Q: What does PBEsol give for the (010) face of NbAs₂ (C2/m) (5.1 Å film)?
A: The electron work function is 4.28 eV.

Task: estimate the PBE result for the (010) surface of TiNbAl6 (C2/m) (9.6 Å film).
Answer: mean NN distance 2.705 Å, film thickness t from the outermost nuclear positions 7.783 Å and minimum distance between any two atoms 2.665 Å